In₄IrLa₂Pd (Amm2)
functional: DFT (LDA)
remark: doubtful: it includes the strain energy of another functional's geometry
energy of mixing from LaIrIn2 and LaPdIn2 in the Cmcm structure: 5.980 meV/atom